Computed values

compound & space group & system & functional & remark & result \\
\hline
Mn5Si & Cmmm & at 8 GPa & PET-OMat-S (machine-learned potential) & - & volume 11 Å³ per atom \\
MgNbSb & P4/nmm & - & WC & - & calculated band gap 0.0 eV \\
TaNb5C3 & Cm & - & HISS & - & volume 14 Å³ per atom \\
Ti₃SnC & Pm3̄m & - & hybrid DFT (HSE06) & - & calculated band gap 0.0 eV \\
ordered Ge₀.₆₂₅Si₀.₃₇₅ & R3m & - & DFT (PBEsol) & - & volume 22 Å³ per atom \\
Nb₂VMn₃ & P4/mmm & - & SOGGA & - & density of states within about 0.2 eV of the Fermi level 0.368 states/eV per atom; shear modulus (Hill average) 104.8 GPa; Young's modulus (Hill average) 275.7 GPa; elastic constant C11 478.0 GPa; elastic constant C12 127.7 GPa; elastic constant C13 139.1 GPa \\
Zn₆PbS₆Se & R3m & - & r2SCAN+rVV10 & doubtful: the gap is so narrow that the bands may be crossed or inverted & calculated band gap 0.0 eV \\
Pd₂AgGa & P4/mmm & - & DFT (PBEsol) & - & volume 15 Å³ per atom \\
Hf2CO & P4/nmm & - & SevenNet-0 (machine-learned potential) & - & energy of formation -1.8 eV per atom \\
SbSO & I4/mmm & -2% uniaxial strain along [110] & HISS & without LO-TO splitting & top optical phonon 568 cm⁻¹ \\
YTi₂N₃ & I4/mmm & under an applied pressure of 4.5 GPa & revTPSS & - & volume 11 Å³ per atom \\
TaMoB₂ & Amm2 & - & DFT (PBEsol) & - & resistivity at 300 K 14 μΩ cm \\
Rb₂MgCl₄ & I4/mmm & - & LDA+U & - & mean electronic relative permittivity 2.663; long-wavelength refractive index (mean over directions) 1.632; birefringence (extraordinary less ordinary index) -0.013 \\
KBiTeSe & R3m & - & DFT (r2SCAN) & - & mean electronic relative permittivity 9.258; long-wavelength refractive index (mean over directions) 3.043 \\
LaNiAl & C2/m & - & DFT (PBEsol) & - & resistivity at 300 K 34 μΩ cm \\
AuSn & Pnma & - & SevenNet-0 (machine-learned potential) & without LO-TO splitting & top optical phonon 107 cm⁻¹ \\